First-principles data

1. OH-terminated amorphous SiO2 (4.1 OH nm⁻²), surface O atom (bonded to H and Si, and to Al of the adsorbate; donating an H bond to O; 1.5 Å below the adsorbate-free surface's top heavy atom) beside intact adsorbed Al(NMe2)3, surface coverage 0.69 nm⁻²: r2SCAN+rVV10 (remark: one small patch, and a learned potential made the glass; the surface is metastable, as it has a lower form; at best metastable, as a reacted form is lower) O-H bond distance 0.98 Å, O-Si bond distance 1.74 Å, substrate–adsorbate bond distance d(O–Al) 1.87 Å, d(H···O) of the donated H-bond 1.81 Å
2. hydroxylated α-Al2O3(0001) surface with 15.3 bridging OH groups per nm², surface O atom (bonded to H and 2 Al, and to Ga of the adsorbate; donating 2 H bonds to O; 0.1 Å above the adsorbate-free surface's top heavy atom) beside the adsorbed product of the step O-H* + GaMe3 → O-GaMe2* + CH4, surface coverage 0.73 nm⁻²: r2SCAN+rVV10 (remark: the product may have lower forms) O-H bond distance 0.98 Å, length of the shortest oxygen–aluminum bond 1.87 Å, longest O–Al bond 2.14 Å, substrate–adsorbate bond distance d(O–Ga) 2.06 Å, minimum d(H···A) for hydrogen bonds donated to O 1.94 Å
3. hydroxylated monoclinic HfO2(-111) surface (2.3 terminal OH/nm², 2.3 bridging OH/nm²), O atom (in C2H7HfNO; bonded to H and Hf) of the adsorbed product of the step (O)2Hf(NMe2)2* + H2O → (O)2Hf(NMe2)(OH)* + HNMe2 (earlier: Hf(NMe2)4 binds at O-H and loses NMe2 as HNMe2, then the grafted group loses NMe2 as HNMe2 to another O-H), surface coverage 0.76 nm⁻²: r2SCAN+rVV10 (remark: the product may have lower forms) O-H bond distance 0.95 Å, O-Hf bond distance 1.94 Å, height relative to the topmost heavy atom of the surface before adsorption 2.4 Å